Calculated properties

Within DFT (PBEsol), Li4AgCuP2 (R3m) is found to have a directionally averaged hole effective mass (harmonic mean) of 0.188 m0.